Within r²SCAN's bands fitted to HSE06's (with spin-orbit coupling), Ge3TeSe2 in P3m1 is found to have a band gap of the bands used, in HSE06 with spin-orbit coupling of 0.55 eV.
Within r²SCAN, from the Fermi surface, Pb3As2 in R-3m is found to have a mean plasma frequency of 2.48 eV.
B3 AlAs was studied in Boltzmann equation in r²SCAN, where its share of the lattice thermal conductivity that is tunnelling between modes at 300 K by the Boltzmann equation in r2SCAN equals 0.32 %, its ratio of the best direction's lattice thermal conductivity to the worst's at 300 K by the Boltzmann equation in r2SCAN equals 1.00, its lattice thermal conductivity in its worst direction at 300 K by the Boltzmann equation in r2SCAN equals 102.14 W/(m K), its mean width of the phonons, as a share of their frequency, at 300 K by the Boltzmann equation in r2SCAN equals 0.28 % and its mean lattice thermal conductivity at 300 K by the Boltzmann equation in r2SCAN equals 102.14 W/(m K). As measured, it has a thermal conductivity of 0.8 W/(cm K), or 80 W/(m K) (300 K).
Sr2Ga6O11 in Pnnm was studied in PBE0, where its theoretical band gap equals 5.2 eV.
zircon-type ScVO4 in I41/amd was studied in r²SCANh, of the electrons alone, at long wavelengths, where its birefringence equals 0.177 and its refractive index equals 2.100.
Within G0W0 with the Bethe-Salpeter equation (from r²SCAN), rock-salt KCl in Fm-3m is found to have a theoretical optical gap by G0W0 and the Bethe-Salpeter equation of 7.50 eV, an energy of the lowest direct exciton by G0W0 and the Bethe-Salpeter equation of 7.50 eV and a theoretical binding energy of the exciton that the optical gap counts of 1.10 eV. Experimentally, it has a band gap of 8.4 eV (direct).
ω-Hf was studied in Ziman's formula (on r²SCAN's electron-phonon coupling, with PBEsol's spin-orbit correction), where its rise of the phonon-limited resistivity with temperature at 300 K in r2SCAN, with any correction for spin-orbit coupling equals 0.347 % per K.
Within r²SCAN-L, B20 CoSi is found to have a density of 6.75 g/cm³ and a states at Fermi level of 0.16 per eV per atom. In the lab, it shows a density of 6.58 g/cm³.
the (101) Sm2Mo2C3 surface in C2/m was studied in r2SCAN meta-GGA, where its surface energy equals 1.8 J/m².
HfZr3N4 in P-6m2 was studied in r2SCAN meta-GGA, where its net magnetic moment equals 0.0 μB per atom.
Within r2SCAN meta-GGA, MgO in F-43m is found to have a hydrostatic piezoelectric coefficient of 0.0 pC/N, a largest piezoelectric shear coefficient of 8.9 pC/N, a largest coupling of a shear thickness vibration of 12.2 % and a sensing figure of a clamped film of 15.6 GV/m.
Mg2CdTe3 in Cc was studied in G0W0 from r²SCAN, where its theoretical band gap by G0W0 to which the spectrum is moved equals 3.26 eV and its theoretical band gap by G0W0 equals 3.26 eV.
Within r²SCAN+rVV10, AgGa3As2Se2 in P-4m2 is found to have a lattice thermal conductivity in its best direction at 300 K by the Boltzmann equation in r2SCAN of 3.01 W/(m K).
Within r²SCAN+rVV10, Ba3Sn2 in I4/mmm is found to have a spin polarisation of the current, negative for the minority spin of 3 %, a root-mean-square Fermi velocity of 6.26 10⁵ m/s, a lowest plasma frequency of any direction of 1.08 eV, a resistivity times mean free path of 26.1 10⁻¹⁶ Ω m², a resistivity times mean free path, along the best axis of 18.2 10⁻¹⁶ Ω m² and a resistivity times mean free path, along the worst axis of 189.2 10⁻¹⁶ Ω m².
Within Meep, on r²SCAN+rVV10 with the gap of HSE06, LiIn3Sb2Te2 in P-4m2 is found to have a wire-grid extinction ratio at 193 nm of 16.0 dB and a wire-grid transmittance at 193 nm of 29 %.
CaZn2P2 in P-3m1 was studied in r²SCAN+rVV10, where its largest acousto-optic figure of merit for longitudinal sound equals 8.68 10⁻¹⁵ s³/kg, its largest Brillouin figure n⁷p²/ρv equals 608 10⁻⁹ m² s/kg, its change of the mean refractive index with pressure equals 2.36 10⁻³ per GPa and its largest stress-optic coefficient equals 19.95 per TPa.
Within HSE06 hybrid DFT, ZnGaPS in R3m is found to have a lattice thermal conductivity in its best direction at 300 K by the Boltzmann equation in HSE06 of 33.54 W/(m K).
Within r2SCAN meta-GGA, the (31-2) Co3Pd8 surface in C2/m is found to have a surface energy of 1.5 J/m².
Within r2SCAN meta-GGA, CuAl3As2Se2 in P-4m2 is found to have a theoretical least direct gap of 1.39 eV.
Within r2SCAN meta-GGA, the (100) Nb2V3Si4 surface in P21/c is found to have a work function of 4.8 eV.
Within r²SCAN+rVV10, the (10-15) Tb surface in P63/mmc is found to have a work function of 2.9 eV. As measured, Tb (hcp, P63/mmc) has a work function of 3.09 eV (photoelectric).
Sc7P3 in P63mc was studied in r2SCAN meta-GGA, where its formation energy equals -1.1 eV per atom.
Cu2BeSiTe4 in I-42m (temperature: 300, mass of: Te, mass: 79.0) was studied in Boltzmann equation in r²SCAN, with Te's mass set to 79, where its mean lattice thermal conductivity at 300 K by the Boltzmann equation in r2SCAN, with one element's mass changed equals 11.44 W/(m K), its lattice thermal conductivity in its best direction at 300 K by the Boltzmann equation in r2SCAN, with one element's mass changed equals 12.63 W/(m K), its lattice thermal conductivity in its worst direction at 300 K by the Boltzmann equation in r2SCAN, with one element's mass changed equals 9.05 W/(m K), its ratio of the best direction's lattice thermal conductivity to the worst's at 300 K by the Boltzmann equation in r2SCAN, with one element's mass changed equals 1.40, its mean lattice thermal conductivity with one isotope of each element at 300 K by the Boltzmann equation in r2SCAN, with one element's mass changed equals 11.68 W/(m K) and its mean width of the phonons, as a share of their frequency, at 300 K by the Boltzmann equation in r2SCAN, with one element's mass changed equals 0.99 %.
BaLu2O4 in Pnma was studied in r²SCANh, where its static dielectric constant equals 17.
Within DD-r²SCANH with spin-orbit coupling, Mg3ZnO4 in Pm-3m is found to have an excess of the least direct gap over the band gap by DD-r2SCANH of 1.10 eV.
Within r2SCAN meta-GGA, Y2ReC2 in Pnma is found to have a share of the positive part of the expansion at 300 K that modes with a negative Grüneisen parameter cancel, by r2SCAN of 0.00 % and a mean linear thermal expansion at 300 K in the full quasi-harmonic approximation by r2SCAN of 6.7 10⁻⁶/K.
the (110) K2MgGeTe4 surface in I-42m was studied in r²SCAN+rVV10, where its surface energy equals 0.3 J/m².
Within r2SCAN meta-GGA, Ni4Ir in I4/m is found to have a volume of 11 Å³ per atom.
Within r²SCAN+U with independent particles and HSE06's gap, MnPtTeO6 in P-31c (gap: HSE06, wavelength: 589, thickness: 200) is found to have a spread of the onset of absorption between polarisations of 0.01 eV, an absorption coefficient at 589 nm of 0.00 per μm, a limiting solar efficiency of a film 200 nm thick of 1.1 %, an electronic permittivity by independent particles of 5.01 and a Abbe number of 15.6.
Within r2SCAN meta-GGA, LaPd6Sn4 in P-6m2 is found to have a formation energy of -0.7 eV per atom.
The (001) surface of BiInTe in Pnma was studied in r2SCAN meta-GGA, where its ionization potential equals 5.3 eV.
Cu2AlBS4 in I-4 was studied in r²SCAN+rVV10, where its lattice thermal conductivity along a at 300 K by the Boltzmann equation in r2SCAN equals 7.35 W/(m K), its lattice thermal conductivity along b at 300 K by the Boltzmann equation in r2SCAN equals 7.35 W/(m K), its lattice thermal conductivity along c at 300 K by the Boltzmann equation in r2SCAN equals 8.37 W/(m K), its free path beyond which half of the heat is carried at 300 K by the Boltzmann equation in r2SCAN equals 184.2 nm, its mean lattice thermal conductivity with one isotope of each element at 300 K by the Boltzmann equation in r2SCAN equals 7.75 W/(m K) and its share of the heat-carrying phonons' scattering that is by four-phonon collisions at 300 K by the Boltzmann equation in r2SCAN equals 9.0 %.